Simulation summary

Calculations on a (100)-oriented slab of intermetallic LaIrAl3 (about 9 Å thick, with indium in place of the outermost aluminum) with DFT (r2SCAN) yield a work function Φ of 3.92 eV.

Calculations on the (110) surface of Fe5Pt4Pd (space group P2/m) (9.2 Å film) with hybrid DFT (HSE06) yield a work function Φ of 4.56 eV.

With DFT (r2SCAN), we obtain for a (001) slab of manganese cobalt germanide MnCo4Ge6 (space group I-42m) (12.8 Å thick film) a work function Φ of 5.13 eV.

With DFT-PBEsol, we obtain for a (110) slab of intermetallic PdCu2Al (space group F-43m) (6.3 Å thick film) a work function Φ of 4.85 eV.

Calculations on a sheet of ZrSe5 (space group Cmcm) (1 layer) with DFT (LDA) (remark: doubtful) yield a work function Φ of 5.20 eV.

With DFT-PBEsol, we obtain for a (010) slab of ordered Ba0.5Sr0.5Ge (space group Pmc2_1) (6.3 Å thick film) a work function Φ of 2.23 eV.

With DFT-PBEsol, we obtain for a (010) slab of intermetallic NiIn2 (space group Fddd) (9.4 Å thick film) a work function Φ of 4.19 eV.

With vdW-DF3-opt1, we obtain for a (010) slab of iridium bismuth phosphide IrBiP (space group P2_1/c) (9.4 Å thick film) a work function Φ of 4.81 eV.

Calculations on a (010) slab of barium ruthenium germanide BaRu2Ge2 (space group Fddd) (10.5 Å thick film) with DFT (r2SCAN) yield a work function Φ of 3.84 eV.

With hybrid DFT (HSE06), we obtain for a (110) slab of intermetallic CrPd4 (space group I4/m) (8.6 Å thick film) (remark: not the ground state) a work function Φ of 4.82 eV.

Calculations on a (110) slab of intermetallic MoNi2Zn (space group P4/mmm) (9.3 Å thick film) with BEEF-vdW yield a work function Φ of 4.66 eV.

Calculations on the (110) surface of SrNi2In2 (space group C2/m) (11.4 Å film) with HISS yield a work function Φ of 3.96 eV.

Calculations on a (110) slab of intermetallic Sc5Co4Cu (space group P4/mmm) (4.3 Å thick film) with DFT-PBEsol yield a work function Φ of 3.31 eV.

With hybrid DFT (HSE06), we obtain for a (101) slab of GeMo4Si2V (space group I4/mcm) (4.3 Å thick film) a work function Φ of 4.44 eV.

Calculations on a (001) slab of intermetallic ScTi3 (space group Cmcm) (4.7 Å thick film) with DFT (LDA) yield a work function Φ of 3.24 eV.

Calculations on a (100) slab of intermetallic Co2Cu5 (space group Immm) (4.9 Å thick film) with r2SCAN+rVV10 (remark: doubtful: the run may have ended in a false, metastable or unconverged electronic or spin state) yield a work function Φ of 4.49 eV.

With DFT-PBEsol, we obtain for the (100) surface of PdCrO4 (space group Cmmm) (9.4 Å film) a work function Φ of 6.87 eV.

Calculations on a (100) slab of barium copper aluminum silicide BaCuAlSi2 (space group I-4m2) (8.7 Å thick film) with r2SCAN+rVV10 yield a work function Φ of 3.34 eV.

Calculations on a (0001) slab of intermetallic CrIr3 (space group P6_3/mmc) (4.3 Å thick film) with PBEsol+SOC yield a work function Φ of 5.13 eV.

Calculations on a (110) slab of intermetallic TiTaW2 (space group F-43m) (6.7 Å thick film) with DFT-PBEsol yield a work function Φ of 4.81 eV.

With AM05, we obtain for a (101) slab of ditungsten boride (space group I4/mcm) (3.6 Å thick film) a work function Φ of 3.63 eV.

Calculations on a (001) slab of yttrium scandium silicide YScSi (space group I4/mmm) (7.6 Å thick film) with DFT-PBEsol yield a work function Φ of 2.70 eV.

With DFT-PBEsol, we obtain for a (11-20) slab of dimolybdenum carbide (space group R-3m) (10.4 Å thick film) a work function Φ of 4.13 eV. Experiment gives Mo2C (phase not stated) a work function of 4.74 eV.

With hybrid DFT (HSE06), we obtain for a (110) slab of intermetallic Pt4Ni5 (space group C2/m) (6.7 Å thick film) a work function Φ of 4.60 eV.

Calculations on a (110) slab of intermetallic HfPdCu (space group I4mm) (11.9 Å thick film) with DFT-PBEsol yield a work function Φ of 4.43 eV.

Calculations on a (10-10) slab of intermetallic WCo4Al (space group P-3m1) (12.0 Å thick film) with HISS yield a work function Φ of 4.53 eV.

With DFT-PBEsol, we obtain for a (10-11) slab of intermetallic MgAg3Ga3 (space group R-3) (12.2 Å thick film) a work function Φ of 4.22 eV.

Calculations on a (11-20)-oriented slab of ordered Hf0.5Ti0.5Ni (film thickness ~8 Å, plane indexed on the ordered lattice) with optB88-vdW yield a work function Φ of 3.93 eV.

With r2SCAN+SOC, we obtain for a (001) slab of intermetallic AuAg (space group Pmma) (10.0 Å thick film) (remark: doubtful) a work function Φ of 4.92 eV.

Calculations on a (110)-oriented slab of intermetallic Zr2FeIn (around 9 Å in thickness, indices relative to the ordered structure's axes, outermost In exchanged for Ga) with DFT-PBEsol yield a work function Φ of 3.97 eV.

With r2SCAN+D3(BJ)+SOC, we obtain for a (110) slab of intermetallic Ir2PdGa3 (space group P4/mmm) (4.1 Å thick film) a work function Φ of 4.95 eV.

With HISS+SOC, we obtain for a (010) slab of intermetallic LaPdAuSn2 (space group P2_1/m) (9.2 Å thick film) a work function Φ of 4.26 eV.